DFT results

As4TaW [Cmmm, No. 65] by PET-OMAD-S (machine-learned potential) -> minimum optical phonon frequency ω_min at the Γ point (imaginary modes negative) 48.28 1/cm
CMg2 [Fm-3m, No. 225], uniaxially strained by -2.4% along [001] by DFT-PBEsol -> minimum optical phonon frequency ω_min at the Γ point (imaginary modes negative) 373.1 1/cm, direction-averaged optical dielectric constant 8.610, orientationally averaged refractive index in the long-wavelength limit 2.934
α-B6O, +1.6% strain along the [1-100] axis, no transverse cell relaxation by DFT-PBEsol -> minimum optical phonon frequency ω_min at the Γ point (imaginary modes negative) 369.0 1/cm, direction-averaged optical dielectric constant 5.837, orientationally averaged refractive index in the long-wavelength limit 2.416
CuNiSn2 [Pnnm, No. 58] by WC -> minimum optical phonon frequency ω_min at the Γ point (imaginary modes negative) 51.93 1/cm
ClNa, uniaxially strained by -1% along [001] by DFT (LDA) (remark: doubtful) -> minimum optical phonon frequency ω_min at the Γ point (imaginary modes negative) 195.1 1/cm
fluorite-type CoSi2 [Fm-3m, No. 225], -1% equibiaxial strain in (001) by GFN1-xTB (tight binding) -> minimum optical phonon frequency ω_min at the Γ point (imaginary modes negative) 294.0 1/cm
S2SeSn3 [P-3m1, No. 164] by DFT-PBE -> minimum optical phonon frequency ω_min at the Γ point (imaginary modes negative) -46.35 1/cm
CHf3N5Nb3 [P4mm, No. 99] by PET-OMat-S (machine-learned potential) -> minimum optical phonon frequency ω_min at the Γ point (imaginary modes negative) 37.32 1/cm
ordered Rb0.6Na0.4Br [I4/mmm, No. 139], lattice parameters set to K3Na2Br5 values by DFT-PBE -> minimum optical phonon frequency ω_min at the Γ point (imaginary modes negative) 15.30 1/cm
RhAgCuAl [F-43m] by SevenNet-0 (machine-learned potential) -> minimum optical phonon frequency ω_min at the Γ point (imaginary modes negative) 132.5 1/cm
C2PbSi [P-4m2, No. 115] by PET-OMAD-S (machine-learned potential) -> minimum optical phonon frequency ω_min at the Γ point (imaginary modes negative) 183.5 1/cm
PbSi14Sn [P-42m, No. 111], lattice parameters set to SnGeSi14 values by GFN1-xTB (tight binding) -> minimum optical phonon frequency ω_min at the Γ point (imaginary modes negative) 45.23 1/cm
1T-PtSe2 [P-3m1, No. 164] by r2SCAN+D3(BJ) (remark: doubtful: it relaxed to a cell whose proportions differ from the given one's by over 8%) -> minimum optical phonon frequency ω_min at the Γ point (imaginary modes negative) 177.1 1/cm
Cd3SeTe2 [P6_3mc, No. 186] by SevenNet-l3i5 (machine-learned potential) -> minimum optical phonon frequency ω_min at the Γ point (imaginary modes negative) 17.97 1/cm
AgCo [P6_3/mmc, No. 194] by PET-OMat-S (machine-learned potential) -> minimum optical phonon frequency ω_min at the Γ point (imaginary modes negative) 52.62 1/cm
O5Ta2 [Cmmm, No. 65], relaxed from Cmmm by DFT (LDA) -> minimum optical phonon frequency ω_min at the Γ point (imaginary modes negative) 23.80 1/cm, direction-averaged optical dielectric constant 5.511; vs measured: O5Ta2 (phase not stated): electronic permittivity 4.84 (from refractive index squared)
cubic Ag2O [Pn-3m, No. 224] by MACE-MPA-0+D3(BJ) (machine-learned potential) -> minimum optical phonon frequency ω_min at the Γ point (imaginary modes negative) 27.19 1/cm
ordered AlAs0.5Sb0.5 [R3m, No. 160] by DFT-PBEsol -> minimum optical phonon frequency ω_min at the Γ point (imaginary modes negative) 58.85 1/cm
In2SeS [P-6m2] by PBE+D3(BJ) -> minimum optical phonon frequency ω_min at the Γ point (imaginary modes negative) 20.13 1/cm
ordered AlP0.5As0.5 [R3m, No. 160] by DFT-PBE -> minimum optical phonon frequency ω_min at the Γ point (imaginary modes negative) 90.33 1/cm
AlO3Sc [P4/mbm, No. 127] by rigid-ion Morse (force field) -> minimum optical phonon frequency ω_min at the Γ point (imaginary modes negative) -136.6 1/cm
2H-CuInO2 [P63/mmc], -2.4% biaxial strain in the (0001) plane by MACE-MPA-0 (machine-learned potential) -> minimum optical phonon frequency ω_min at the Γ point (imaginary modes negative) 33.46 1/cm
BaN3Sn [Pm-3m, No. 221] by DFT-r2SCAN -> minimum optical phonon frequency ω_min at the Γ point (imaginary modes negative) 127.3 1/cm
WMoS2Te2 [P-6m2] by PET-OMat-S+D3(BJ) (machine-learned potential) -> minimum optical phonon frequency ω_min at the Γ point (imaginary modes negative) 30.63 1/cm
TiTaSi2 [P-6m2] by DFT (LDA) -> minimum optical phonon frequency ω_min at the Γ point (imaginary modes negative) 134.8 1/cm
Pd3Ti [Pm-3m, No. 221], lattice parameters set to TiRh3 values by PET-OMat-S (machine-learned potential) -> minimum optical phonon frequency ω_min at the Γ point (imaginary modes negative) 151.3 1/cm
MnFe2 [Fmmm] by MEAM (force field) -> minimum optical phonon frequency ω_min at the Γ point (imaginary modes negative) 102.1 1/cm
ordered Cd0.5Zn0.5Se0.5Te0.5 [R3m, No. 160], +1.2% equibiaxial strain in (10-10) by Stillinger-Weber (force field) -> minimum optical phonon frequency ω_min at the Γ point (imaginary modes negative) 68.27 1/cm
rhombohedral perovskite GaLaO3, +1.2% equibiaxial strain in (0001) by DFT-PBE -> minimum optical phonon frequency ω_min at the Γ point (imaginary modes negative) 45.50 1/cm
GaGeInSe4 [I-4m2, No. 119] by MACE-MPA-0 (machine-learned potential) -> minimum optical phonon frequency ω_min at the Γ point (imaginary modes negative) -126.9 1/cm
NbP [P-6m2, No. 187], -2.25% equibiaxial strain in (10-10) by DFT-PBEsol -> minimum optical phonon frequency ω_min at the Γ point (imaginary modes negative) 370.7 1/cm
GaLi2Pt [F-43m, No. 216] by SevenNet-l3i5 (machine-learned potential) -> minimum optical phonon frequency ω_min at the Γ point (imaginary modes negative) 123.7 1/cm